DFT results

Task: estimate the r2SCAN result for Ba2Ag2S2Se (space group C2/m) (+3% biaxial strain in the (001) plane, other dimensions held).
Answer: elastic strain energy 16.01 meV atom⁻¹ and average in-plane stress (σxx + σyy)/2 (tensile > 0) 2.751 GPa

Q: What does PET-OMat-S (machine-learned potential) give for Tl2HgSiSe4 (space group I-42m) (under biaxial strain of +3% in the (100) plane, other dimensions fixed)?
A: The elastic strain energy is 9.192 meV atom⁻¹ and the average in-plane stress (σxx + σyy)/2 (tensile > 0) is 1.584 GPa.

Q: What does r2SCAN give for HfMoSi2C4 (space group P3m1) ((0001) in-plane biaxial strain of -1%)?
A: The elastic strain energy is 3.233 meV atom⁻¹ and the average in-plane stress (σxx + σyy)/2 (tensile > 0) is -4.217 GPa.

Q: What does PET-OMat-S (machine-learned potential) give for AgLi2PS4 (space group I-42m) (+4.5% [100]/[001] shear strain)?
A: The elastic strain energy is 2.274 meV atom⁻¹ and the shear stress is 0.786 GPa.

Task: estimate the r2SCAN result for MgHg3ZnTe5 (space group R3m) (+2.4% strain applied along the [11-20] axis).
Answer: elastic strain energy 2.397 meV atom⁻¹ and applied uniaxial stress (σ > 0 for tension) 0.941 GPa

Task: estimate the PBEsol result for ZnCd4S2Se3 (space group R3m) ((0001) in-plane biaxial strain of -1%).
Answer: elastic strain energy 1.455 meV atom⁻¹ and average in-plane stress (σxx + σyy)/2 (tensile > 0) -0.918 GPa

Task: estimate the r2SCAN+D3(BJ) result for gallium(II) sulfide (GaS) (space group R-3m) (-2% strain applied along the [11-20] axis).
Answer: elastic strain energy 3.219 meV atom⁻¹ and applied uniaxial stress (σ > 0 for tension) -2.339 GPa

Task: estimate the MACE-MPA-0 (machine-learned potential) result for CdZn4O5 (space group R3m) ((0001) in-plane biaxial strain of +1%).
Answer: elastic strain energy 1.545 meV atom⁻¹ and average in-plane stress (σxx + σyy)/2 (tensile > 0) 1.847 GPa

Q: What does PET-OMAD-S (machine-learned potential) give for cassiterite (tin dioxide) (-4.5% strain applied along the [110] axis)?
A: The elastic strain energy is 26.95 meV atom⁻¹ and the applied uniaxial stress (σ > 0 for tension) is -16.27 GPa.

Q: What does PET-OMat-S (machine-learned potential) give for Sr3Al2As4 (space group C2/c) ((100) in-plane biaxial strain of +0.75%)?
A: The elastic strain energy is 0.795 meV atom⁻¹ and the average in-plane stress (σxx + σyy)/2 (tensile > 0) is 0.619 GPa.

Task: estimate the PBEsol result for Y2S2Se (space group Immm) (+4.5% [010]/[100] shear strain).
Answer: elastic strain energy 4.481 meV atom⁻¹ and shear stress 1.195 GPa

Task: estimate the PBEsol result for rock salt lead telluride (space group Fm-3m) (+1.5% strain applied along the [110] axis).
Answer: elastic strain energy 1.119 meV atom⁻¹ and applied uniaxial stress (σ > 0 for tension) 0.719 GPa

Q: What does SG4 give for GaAl4N5 (space group Imm2) (+0.5% uniaxial strain along [100])?
A: The elastic strain energy is 0.229 meV atom⁻¹ and the applied uniaxial stress (σ > 0 for tension) is 1.479 GPa.

Q: What does optB88-vdW give for cubic barium fluoride (space group Fm-3m) ((110) in-plane biaxial strain of +1.6%)?
A: The elastic strain energy is 2.528 meV atom⁻¹ and the average in-plane stress (σxx + σyy)/2 (tensile > 0) is 1.467 GPa.

Q: What does r2SCAN+rVV10 give for SnCdTe2 (space group P3m1) ((0001) in-plane biaxial strain of +3%)?
A: The elastic strain energy is 10.96 meV atom⁻¹ and the average in-plane stress (σxx + σyy)/2 (tensile > 0) is 1.563 GPa.

Q: What does vdW-DF2 give for In2GaP3 (space group P3m1) (-2.25% biaxial strain in the (0001) plane)?
A: The elastic strain energy is 10.17 meV atom⁻¹ and the average in-plane stress (σxx + σyy)/2 (tensile > 0) is -2.810 GPa.